Calculated properties

amorphous InGaZnO4, 13 O atoms (those within 4 Å of the defect) at interstitial H (charge -1; as H on metal; nearest metals Zn at 1.7 Å, In at 1.8 Å, Zn at 2.8 Å, In at 2.8 Å and Ga at 2.9 Å) / r2SCAN meta-GGA (remark: not checked against measurements; a learned potential made the glass; usually not the lowest form at this charge; without the cell's charged background, about 0.2 eV higher per unit of positive charge) / average defect-induced change in the initial-state O 1s binding energy of the same atoms: -0.12 eV